Simulation summary

* SnCuZr (No. 62), neutral vacant Sn site, Sn-rich: r2SCAN (remark: ends as Cu on Sn's site beside a vacancy of Cu) unrelaxed formation energy 3.62 eV, change of net moment 0.0 μB
* Bi₆ZnO₁₅P₂ (No. 5), Bi-on-Zn antisite defect: DD-RSH-CAM transition level above valence band (+3/+1) 1.64 eV, transition level below conduction band (+3/+1) 3.34 eV
* Ba(ClO₄)₂·3H₂O(112̄2) slab (No. 176), O-terminated, with a half-occupied layer of H and 2 O beneath: r2SCAN surface energy 0.18 J/m²
* Zn₂PtBa₂(100) slab (No. 12), Ba-terminated, with Zn beneath: r2SCAN tensile surface stress averaged over directions 0.0 N/m
* CrB-type strontium monosilicide(001) slab (No. 63), terminated by a half-occupied layer of SrSi, with SrSi beneath: r2SCAN outer atoms move out from slab middle (Sr) 0.05 Å, outer atoms move out from slab middle (Si) -0.16 Å
* β-silicon nitride, Al substituting for Si paired with O at an interstitial site: PBE0 binding energy (positive if they attract) (Al_Si(0) + O_i(+1) → Al_Si–O_i(+1)) 0.49 eV, binding energy (positive if they attract) (Al_Si(0) + O_i(0) → Al_Si–O_i(0)) 0.52 eV, binding energy (positive if they attract) (Al_Si(-1) + O_i(0) → Al_Si–O_i(-1)) 0.40 eV
* anti-Ruddlesden–Popper Ba₄As₂O(001) slab (No. 139), Ba-terminated, with As beneath: r2SCAN+rVV10 surface energy 0.51 J/m²
* MgHgSe2 (P3m1), neutral Se vacancy, site 1a at 0 0 0.63, Se-rich: r2SCAN+rVV10 unrelaxed formation energy 2.76 eV, change of net moment 0.0 μB
* PbFCl-type NdSF(100) slab, terminated by a half-occupied layer of NdSF, with NdSF beneath, from the bulk band edges: HSE06 (remark: 4f levels left out) electron affinity 3.93 eV
* V₂MgO₄ (No. 88), Mg vacancy hopping, ion charge: 2, path: the easiest: r2SCAN+U on a learned potential's paths migration barrier 0.60 eV
* HgBeTe2 (I-42d), (101) surface, ending in half a plane of Te over Hg, from the bulk band edges: r2SCAN+rVV10 electron affinity 4.02 eV
* skippenite (Bi2TeSe2) (R-3m), neutral Se vacancy, Se-rich: r2SCAN+rVV10 formation energy 1.90 eV
* CdZnO2 (Pna21), N on O's site, site 4a at 0.1 0.14 0.41: r2SCAN with HSE06 band edges unpaired electrons (charge 0) 1, unpaired electrons (charge -1) 0.00
* ordered Ga₀.₇₅Al₀.₂₅P (No. 215), O substituting for P: HSE06 transition level above valence band (+1/0) 1.33 eV, transition level below conduction band (+1/0) 0.96 eV, transition level above valence band (0/-1) 1.68 eV, transition level below conduction band (0/-1) 0.62 eV
* leiteite zinc metaarsenite, Al substituting for Zn: r2SCAN+rVV10 with HSE06 band edges unpaired electrons (charge +1) 0.00, unpaired electrons (charge 0) 1, unpaired electrons (charge -1) 0.00
* barium hexafluoroantimonate (No. 2): r2SCAN+rVV10 exfoliation energy 17.6 meV/Å², exfoliation energy 28 meV/atom, layer ionisation energy 11.24 eV
* SnAlRu₂(110) slab (No. 225), SnAlRu2-terminated, with SnAlRu2 beneath: r2SCAN outer atoms move out from slab middle (Al) -0.10 Å, outer atoms move out from slab middle (Sn) 0.18 Å, outer atoms move out from slab middle (Ru) -0.07 Å
* LiBeP (P4/nmm), (100) surface, ending in LiBeP over LiBeP, from the bulk band edges: HSE06 electron affinity 3.07 eV
* Si2.611Te0.389N4 (P63/m), random alloy: HSE06 (remark: The cell didn't keep the structure that is given, since its atoms moved up to 1.3 Å from their sites, so its values are those of a distorted form) computed band gap 2.21 eV
* calcium monophosphide (No. 189), As substituting for P, site 4h at 1/3 2/3 0.2, in the growth that favours it most: r2SCAN with HSE06 band edges formation energy with Fermi level in mid gap 0.21 eV
* NiRh2Se4 (C2/m), (100) surface, ending in half a plane of Ni over 2 Se: r2SCAN outer atoms move out from slab middle (Ni) -0.37 Å
* huntite-type cerium scandium borate(011̄2) slab, terminated by a half-occupied layer of O, with ScB, a half-occupied layer of O and O beneath: r2SCAN+U surface energy 1.15 J/m²
* Cu₂CaO₄ (No. 88), H at an interstitial site: HSE06 transition level above valence band (+1/0) 1.67 eV, transition level below conduction band (+1/0) 0.60 eV
* Ba2NdRuO6 (C2/m), (100) surface, ending in 2 O over NdRu, from the bulk band edges: r2SCAN (remark: 4f levels left out) electron affinity 3.49 eV